DFT results

Formula & Symmetry & Theory & Calculated direct gap E_g,dir [eV] \\
\hline
ordered SnSe1.25S0.75 & Cm, no. 8 & HSE06@PBE & 1.431 \\